r2SCAN+rVV10 gives LiPuCl5 (space group C2/c) a m* of holes at 10° from the a-axis of 3.2 m_0, a hole effective mass along the b axis of 7.7 m_0 and a m* of holes at 10° from the normal to (001) of 18 m_0.
r²SCAN predicts that YbNi2Ge2 (space group I4/mmm) has a modulus of rigidity (G) of 47.1 GPa, a Young's modulus E of 124 GPa, a negative ratio of transverse to axial strain of 0.32, a calculated density of 9.10 g cm⁻³, a bulk modulus of 112 GPa and a universal elastic anisotropy (A_U) of 0.26.